When the (001) surface plane of rock salt VC (film thickness 16.5 Å) is calculated with PBEsol, the surface energy γ is 1.5 J m⁻². Experiment gives VC (Fm-3m) a mean surface energy of 1.35 J/m².